Simulation summary

With PBEsol, we obtain for Ba3STeSe (#10) (1:1 superlattice) (remark: doubtful) an effective mass of electrons of 0.37 mₑ.
With HSE06, we obtain for SrCaO2 (R-3m) (1 + 1 superlattice) an effective mass of electrons of 0.52 mₑ.
With LDA, we obtain for rhombohedral Al$_2$BiGaO$_6$ (R3) (m/n superlattice, m = 1, n = 1) an effective mass of electrons of 0.58 mₑ.
Calculations on cubic BiNaSrZn (F$\bar{4}$3m) with HSE06 yield an effective mass of electrons of 0.19 mₑ.
With r²SCAN, we obtain for orthorhombic Cd$_2$Pb$_4$S$_3$Se$_3$ (Pmmn) (m/n superlattice, m = 2, n = 2) an effective mass of electrons of 0.19 mₑ.
Calculations on monoclinic RbSScSe (Pc) (m/n superlattice, m = 2, n = 2) with HSE06 (remark: doubtful) yield an effective mass of electrons of 0.72 mₑ.
With r²SCAN, we obtain for rhombohedral InS$_6$Sc$_3$ (R3) an effective mass of electrons of 0.77 mₑ.
Calculations on CaPbP2 (I-42d) with r²SCAN (remark: doubtful: two programs disagree under PBEsol) yield an effective mass of electrons of 0.67 mₑ.
Calculations on trigonal Ca$_2$H$_6$Mg (P$\bar{3}$m1) with r²SCAN yield an effective mass of electrons of 0.49 mₑ.
Calculations on triclinic AlBeGaTe$_4$ (P1) (m/n superlattice, m = 2, n = 2) with r²SCAN yield an effective mass of electrons of 0.32 mₑ.
Calculations on chalcopyrite CuAlSe2 (I-42d) with PBEsol yield an effective mass of electrons of 0.11 mₑ.
Calculations on rhombohedral InS$_3$Sc$_3$Se$_3$ (R3) (m/n superlattice, m = 1, n = 1) with MGGAC yield an effective mass of electrons of 0.82 mₑ.
Calculations on trigonal SSeSn (P3m1) (m/n superlattice, m = 4, n = 4) with rev-vdW-DF2 yield an effective mass of electrons of 0.30 mₑ.
Measurements on S2Ti (C6, P-3m1) find an electron mass of 1.5 m_e (single crystal, 9e+20 carriers per cm³, 298 K, n-type, Ti-rich). With GLLB-SC, we obtain for tetragonal S$_2$Ti (I$\bar{4}$2d) an effective mass of electrons of 1.33 mₑ.
With PBEsol, we obtain for tetragonal CuLiO$_2$Sr (P$\bar{4}$m2) (m/n superlattice, m = 2, n = 2) an effective mass of electrons of 0.39 mₑ.
Calculations on orthorhombic InNbO$_4$ (Cmcm) with PBEsol+U yield an effective mass of electrons of 0.81 mₑ.